Computed values

Calculations on Cu₃FeNi₂O₆ (#12) with r2SCAN yield a magnetic moment of 0.6 μB per atom.

Calculations on CsCl-type MgAu with WC yield a density of states within about 0.2 eV of the Fermi energy of 0.289 states/eV per atom and a ⟨vF⟩ of 13.35 10⁵ m/s.

With PBEsol, we obtain for LiPdSi₂ (#63) (lattice fixed to that of LiNiSi₂) a density of states within about 0.2 eV of the Fermi energy of 0.354 states/eV per atom.

Calculations on NiAg (R-3m) with PBEsol yield an E_f of 0.3 eV/atom.